tausonite (strontium titanate), substitutional yttrium on the strontium site (YSr), substituted fraction x = 1/8; PW91; calculated largest eigenvalue gap in the neighborhood of the Fermi level: 2.100 eV; calculated energy separation between the highest filled and lowest empty states: 0.000 eV; vs measured: undoped SrTiO3 (Pm-3m): band gap 3.2 eV (298 K)